Computed values

Formula & Symmetry & Functional & Incompressibility [GPa] \\
\hline
GdBi18Sb5Se36 & Pm & r2SCAN+rVV10 & 32 \\
Zr$_2$N$_2$Te & #194 & r2SCAN & 141 \\
Ba$_4$LaBiSe$_4$ & #87 & r2SCAN & 39 \\
Ni$_3$SnGe & #166 & r2SCAN & 139 \\
α-CoV$_2$O$_6$ & #12 & r2SCAN+U & 60 \\
2H-TaS2 & P63/mmc & r2SCAN+D4 & 49 \\
Hf3ZrO8 & I-42m & r2SCAN & 197 \\
V$_3$Re$_4$N$_6$ & #187 & PBEsol & 387 \\